DFT results

transition-state theory on r2SCAN+rVV10 run on amorphous SiOCN network in which 11% of the atoms are hydrogen (simulation cell Si40O40N18C10H14), one NO molecule, at one cell's bottleneck, in a ring of 8 Si, 1 C, 2 N and 5 O atoms, centred 2.2 Å from the nearest atom of the undisturbed glass, closest contact O to H 2.24 Å (remark: not checked against measurements; the glass is a bond-switching model; the search can miss sites where the gas takes an electron or reacts; may hold only below about 10^5 Pa; the top is approximate, as no saddle converged; uncertain by an order of magnitude or more; a real film may be far more permeable) finished: log10 of the permeability in mol/(m s Pa) (that cell's, dilute gas, 25 °C) = -16.6
transition-state theory on PBE0-D3(BJ) on r2SCAN+rVV10 geometries run on amorphous silicon oxycarbide with 9% C and no H (modelled as Si42C10O64), one NO molecule (remark: not checked against measurements; the glass is a bond-switching model; the search can miss sites where the gas takes an electron or reacts; uncertain by an order of magnitude or more; a real film may be far more permeable; in some cells what the saddle joins is unconfirmed, or the top is approximate, as no saddle converged, or the barrier is only a lower bound for its path) finished: log10 of the permeability in mol/(m s Pa) (dilute gas, 25 °C, median over 5 cells) = -22.5, log10 of the permeability in mol/(m s Pa) (dilute gas, 200 °C, median over 5 cells) = -19.9, log10 of the permeability in mol/(m s Pa) (dilute gas, 400 °C, median over 5 cells) = -18.5, log10 of the permeability in mol/(m s Pa) (dilute gas, 900 °C, median over 5 cells) = -16.9